Task: estimate the DFT-r2SCAN result for orthorhombic LaYAu2 in Amm2.
Answer: C_abs/V of a small sphere in water (400–700 nm) 31 μm²/μm³ and C_abs/V of a small sphere in water (700–1350 nm) 5.4 μm²/μm³

Task: estimate the DFT-r2SCAN result for rhombohedral Y3Rh8Sn in R3m.
Answer: C_abs/V of a small sphere in water (400–700 nm) 14 μm²/μm³ and C_abs/V of a small sphere in water (700–1350 nm) 3.0 μm²/μm³

Q: What does DFT-r2SCAN give for SrPt2In7 in I4/mmm?
A: The C_abs/V of a small sphere in water (400–700 nm) is 15 μm²/μm³ and the C_abs/V of a small sphere in water (700–1350 nm) is 4.3 μm²/μm³.

Task: estimate the DFT-r2SCAN result for cubic Zr2AgGa in Fm-3m.
Answer: C_abs/V of a small sphere in water (400–700 nm) 16 μm²/μm³ and C_abs/V of a small sphere in water (700–1350 nm) 4.6 μm²/μm³

Task: estimate the DFT-r2SCAN result for tetragonal Sc4OsGa3 in P4/mmm.
Answer: C_abs/V of a small sphere in water (400–700 nm) 11 μm²/μm³ and C_abs/V of a small sphere in water (700–1350 nm) 2.8 μm²/μm³

Q: What does DFT-r2SCAN give for tetragonal YAgAl3 in I4mm?
A: The C_abs/V of a small sphere in water (400–700 nm) is 11 μm²/μm³ and the C_abs/V of a small sphere in water (700–1350 nm) is 4.2 μm²/μm³.

Q: What does r2SCAN+rVV10 give for monoclinic BaCaNi in P2_1/m?
A: The C_abs/V of a small sphere in water (400–700 nm) is 29 μm²/μm³ and the C_abs/V of a small sphere in water (700–1350 nm) is 8.1 μm²/μm³.

Task: estimate the DFT-r2SCAN result for NiCu2Au4 in I4/mmm.
Answer: C_abs/V of a small sphere in water (400–700 nm) 19 μm²/μm³ and C_abs/V of a small sphere in water (700–1350 nm) 5.3 μm²/μm³

Task: estimate the DFT-r2SCAN result for orthorhombic VIr3 in Pmmn.
Answer: C_abs/V of a small sphere in water (400–700 nm) 5.5 μm²/μm³ and C_abs/V of a small sphere in water (700–1350 nm) 2.3 μm²/μm³

Task: estimate the DFT-r2SCAN result for triclinic Ti2Ta2Nb5 in P-1.
Answer: C_abs/V of a small sphere in water (400–700 nm) 16 μm²/μm³ and C_abs/V of a small sphere in water (700–1350 nm) 3.6 μm²/μm³

Task: estimate the DFT-r2SCAN result for tetragonal Ti3WGa2 in P4/mmm.
Answer: C_abs/V of a small sphere in water (400–700 nm) 11 μm²/μm³ and C_abs/V of a small sphere in water (700–1350 nm) 3.5 μm²/μm³

Q: What does DFT-r2SCAN give for tetragonal Sc2MgNi3 in P4/mmm?
A: The C_abs/V of a small sphere in water (400–700 nm) is 21 μm²/μm³ and the C_abs/V of a small sphere in water (700–1350 nm) is 7.2 μm²/μm³.

Q: What does DFT-r2SCAN give for YZr2Ga4 in I4/mmm?
A: The C_abs/V of a small sphere in water (400–700 nm) is 14 μm²/μm³ and the C_abs/V of a small sphere in water (700–1350 nm) is 6.6 μm²/μm³.

Task: estimate the DFT-r2SCAN result for cubic Ba2PdTaO6 in Fm-3m.
Answer: C_abs/V of a small sphere in water (400–700 nm) 6.1 μm²/μm³ and C_abs/V of a small sphere in water (700–1350 nm) 20 μm²/μm³

Q: What does DFT-r2SCAN give for tetragonal Zr2Pd9In in I4mm?
A: The C_abs/V of a small sphere in water (400–700 nm) is 9.8 μm²/μm³ and the C_abs/V of a small sphere in water (700–1350 nm) is 3.8 μm²/μm³.

Q: What does DFT-r2SCAN give for tetragonal Sr3RhTi2O9 in P4/mmm?
A: The C_abs/V of a small sphere in water (400–700 nm) is 5.0 μm²/μm³ and the C_abs/V of a small sphere in water (700–1350 nm) is 3.1 μm²/μm³.

Task: estimate the DFT-r2SCAN result for hexagonal Nb4InB2As in P-6m2.
Answer: C_abs/V of a small sphere in water (400–700 nm) 11 μm²/μm³ and C_abs/V of a small sphere in water (700–1350 nm) 4.7 μm²/μm³

Task: estimate the DFT-r2SCAN result for TiBe in Pm-3m.
Answer: C_abs/V of a small sphere in water (400–700 nm) 11 μm²/μm³ and C_abs/V of a small sphere in water (700–1350 nm) 4.2 μm²/μm³

Q: What does DFT-r2SCAN give for tetragonal Sr2InGa4Al3 in P-4m2?
A: The C_abs/V of a small sphere in water (400–700 nm) is 9.4 μm²/μm³ and the C_abs/V of a small sphere in water (700–1350 nm) is 4.8 μm²/μm³.

Task: estimate the DFT-r2SCAN result for tetragonal SrRh2Sn2 in P4/nmm.
Answer: C_abs/V of a small sphere in water (400–700 nm) 29 μm²/μm³ and C_abs/V of a small sphere in water (700–1350 nm) 5.4 μm²/μm³

Q: What does DFT-r2SCAN give for orthorhombic ThSn2 in Cmcm?
A: The C_abs/V of a small sphere in water (400–700 nm) is 14 μm²/μm³ and the C_abs/V of a small sphere in water (700–1350 nm) is 4.7 μm²/μm³.

Q: What does DFT-r2SCAN give for tetragonal Ti3Mo2In in P4/mmm?
A: The C_abs/V of a small sphere in water (400–700 nm) is 11 μm²/μm³ and the C_abs/V of a small sphere in water (700–1350 nm) is 4.6 μm²/μm³.

Task: estimate the DFT-r2SCAN result for La3Ga in Pm-3m.
Answer: C_abs/V of a small sphere in water (400–700 nm) 14 μm²/μm³ and C_abs/V of a small sphere in water (700–1350 nm) 3.6 μm²/μm³

Q: What does DFT-r2SCAN give for orthorhombic Tm5Si2Sb2 in Cmce?
A: The C_abs/V of a small sphere in water (400–700 nm) is 15 μm²/μm³ and the C_abs/V of a small sphere in water (700–1350 nm) is 5.6 μm²/μm³.